Formula; Case; Theory; Remark; Result
amorphous 4:1:1 indium-gallium-zinc oxide; "Ga atom (bonded to 5 O; 3.91 Å from the defect) at an O vacancy holding two H (charge 0; as two H on metals; the missing O was bonded to 3 In and 1 Ga; nearest metals In at 2.2 Å, In at 2.2 Å, In at 2.2 Å, Ga at 2.3 Å and In at 3.1 Å)"; HSE06 on r2SCAN geometries; "such values missed their lab check; a learned potential made the glass"; C_Q(⁷¹Ga) 7.0 MHz
amorphous 2:1:2 indium-gallium-zinc oxide; "Ga atom (with a share of the trapped electrons; neighbours O at 1.87, 1.87 and 1.97 Å; nearest metal Zn at 2.55 Å; 1.53 Å from the defect) at an O vacancy (charge 0; the missing O was bonded to 1 In, 1 Ga and 1 Zn; nearest metals Ga at 1.5 Å, Zn at 1.6 Å, In at 2.2 Å, Zn at 3.3 Å and Zn at 3.4 Å)"; LAK on r2SCAN geometries; "such values missed their lab check; a learned potential made the glass"; "C_Q(⁷¹Ga) 15.0 MHz; asymmetry parameter η of the electric field gradient tensor 0.35"